{"formula": "Ca2Bi2O7", "sg": "Imma", "xc": "G0W0 with spin-orbit coupling", "calculated E_g [eV]": 2.18}
{"formula": "Cu2InGaTe2Se2", "sg": "C2", "xc": "r²SCAN+rVV10", "K_0 [GPa]": 61}
{"formula": "AgAuSc2O4", "sg": "P2/m", "xc": "r²SCAN+rVV10", "shear modulus G [GPa]": 43, "Young's modulus E [GPa]": 117}
{"formula": "Bi2Mg7NiO11", "sg": "Aem2", "xc": "r²SCAN+U", "largest local moment [μB]": 1.65, "μ_0M_s [T]": 0.00, "energy of the lowest non-ferromagnetic order relative to the ferromagnetic state [meV per magnetic atom]": -78}
{"formula": "Li16Ni4SiO4(PO4)7", "sg": "P1", "xc": "r²SCAN+U", "remark": "the magnetic order is undecided", "magnetic moment [Bohr magnetons per atom]": 0.15}
{"formula": "Cu17ZnP9", "sg": "I-4m2", "xc": "revTPSS", "magnetic moment [Bohr magnetons per atom]": 0.00}
{"formula": "SrCuGa", "sg": "Pnma", "xc": "r2SCAN meta-GGA", "mass per unit volume [g/cm^3]": 5.62, "ΔE vs. competing phases [meV per atom]": 77, "atomization energy per atom [eV per atom]": 3.12, "total DOS at the Fermi energy [per eV per atom]": 0.43}
{"formula": "LiCuBeSnS4", "sg": "I-4", "case": "(101) surface", "xc": "r2SCAN meta-GGA", "surface energy σ [J/m2]": 0.55}
{"formula": "ZrW3Zn", "sg": "P4/nmm", "case": "(0 0 1) surface plane", "xc": "r2SCAN meta-GGA", "surface energy σ [J/m2]": 1.15}
{"formula": "Rb2Pd3S4", "sg": "Fmmm", "case": "H at an interstitial site", "xc": "r²SCAN, against HSE06's band edges", "donor level below the CBM [eV]": 0.93, "ionization energy of the deepest defect level, measured from the nearer band edge [eV]": 0.93, "H⁺ interstitial formation energy at the top of the valence band (chemical potential from H2 gas) [eV]": 0.52}
{"formula": "ScFeOs2Al2", "sg": "P-3m1", "xc": "r²SCAN, from the Fermi surface", "mean plasma energy ħω_p [eV]": 3.43}
{"formula": "ZnAl2GeN4", "sg": "I-42m", "xc": "r2SCAN meta-GGA", "shear modulus G [GPa]": 117, "Young's modulus E [GPa]": 294}